Simulation summary

baddeleyite-type hafnium(IV) oxide, vacancy–Ba complex (V_O–Ba_Hf), charge -1, spin 1/2, on the O site with 3 Hf at a mean 2.08 Å, about C1 symmetry, nucleus: Hf with 6 O at 2.07 to 2.19 Å, with the most spin
functional: r2SCAN on HSE06 geometries
remark: hardly checked against measurements for such a metal; the orbital term is left out, and may be large; the isotropic part lacks core polarization
A_iso(¹⁷⁷Hf): 239 MHz
dipolar ¹⁷⁷Hf hyperfine coupling constant T (A∥ = a_iso + 2T): 14.5 MHz